Simulation summary

crystal & space group & method & electron effective mass for density of states calculations [m0] & conduction band effective density of states N_c at 300 K [cm⁻³] & energy of the next conduction band above the lowest one [eV] & effective mass of holes [m0] & m_h* (DOS) [m0] & effective density of states in the valence band at 300 K [cm⁻³] \\
\hline
CsSc2Cl7 & P21/m, No. 11 & r²SCAN+rVV10 & 3.9 & 2e+20 & 0.08 & 9.5 & 13 & 1.1e+21 \\